Simulation summary

| compound | system | method | remark | C_Q(¹⁷O) [MHz] |
|---|---|---|---|---|
| reduced-density amorphous InGaZnO4 (ρ = 5.24 g cm⁻³) | O atom (bonded to 2 In, 1 Ga and 1 Zn; 2.82 Å from the defect) at interstitial H (charge +1; as a hydroxyl; nearest metals Ga at 2.5 Å, Zn at 2.7 Å, In at 2.9 Å, Ga at 3.0 Å and In at 3.0 Å) | HSE06 on r²SCAN geometries | such values missed their lab check; a learned potential made the glass | 2.52 |